First-principles data

We ran vdW-DF-cx on BaY2O4 (Fd-3m) and found that its harmonic average of the effective mass of holes over crystal directions is 1.415 m₀.

When Zn2GaNO2 (Cmc21) is calculated with DFT (PBEsol), the harmonic average of the effective mass of holes over crystal directions is 0.562 m₀, the Voigt–Reuss–Hill shear modulus is 57.36 GPa, the Hill-averaged Young's modulus is 153.1 GPa, the Poisson's ratio (Hill) is 0.335 and the isotropic aggregate VP is 6.285 km/s.

We ran WC on InPO2S2 (P1) and found that its harmonic average of the effective mass of holes over crystal directions is 1.128 m₀.

We ran DFT (r2SCAN) on Ba4TlIn3Sb4 (Cm) and found that its harmonic average of the effective mass of holes over crystal directions is 0.339 m₀, its Voigt–Reuss–Hill shear modulus is 18.95 GPa, its Hill-averaged Young's modulus is 47.33 GPa, its max. Γ phonon freq. (computed cell) is 134.5 cm⁻¹, its mixing enthalpy with respect to P63mc BaTlSb and P63mc BaInSb is 2.014 meV per atom and its Poisson's ratio (Hill) is 0.249.

When InGa3Al2Sb6 (P3m1) is calculated with DFT (r2SCAN) (remark: doubtful: the gap is so narrow that the bands may be inverted), the harmonic average of the effective mass of holes over crystal directions is 0.107 m₀.

When MgCd2Zn2Te5 (R3m) is calculated with DFT (r2SCAN), the harmonic average of the effective mass of holes over crystal directions is 0.306 m₀.

We ran DFT (PBEsol) on Sr2PI (P-3m1) and found that its harmonic average of the effective mass of holes over crystal directions is 1.082 m₀, its Voigt–Reuss–Hill shear modulus is 15.00 GPa, its Hill-averaged Young's modulus is 38.45 GPa, its elastic modulus C11 is 56.71 GPa and its elastic modulus C12 is 20.70 GPa.

We ran DFT (PBEsol) on Ba2AuAs (R-3m) (remark: doubtful) and found that its harmonic average of the effective mass of holes over crystal directions is 0.701 m₀.

When Al2CS (P-4m2) is calculated with DFT (PBEsol), the harmonic average of the effective mass of holes over crystal directions is 0.450 m₀, the Voigt–Reuss–Hill shear modulus is 66.66 GPa, the Hill-averaged Young's modulus is 168.3 GPa, the elastic modulus C11 is 245.8 GPa and the elastic modulus C12 is 26.20 GPa.

When CsLiTe (P4/nmm) is calculated with DFT (r2SCAN), the harmonic average of the effective mass of holes over crystal directions is 0.801 m₀.

We ran DFT (r2SCAN) on Mg4ZnO5 (Immm) (remark: doubtful) and found that its harmonic average of the effective mass of holes over crystal directions is 2.094 m₀.

We ran DFT (PBEsol) on Sr3CaS3O (Amm2) and found that its harmonic average of the effective mass of holes over crystal directions is 0.714 m₀, its Voigt–Reuss–Hill shear modulus is 28.56 GPa, its Hill-averaged Young's modulus is 68.92 GPa, its max. Γ phonon freq. (computed cell) is 312.0 cm⁻¹, its mixing enthalpy with respect to Cmmm Sr3CaO4 and Cmmm Sr3CaS4 is 109.2 meV per atom and its Poisson's ratio (Hill) is 0.206.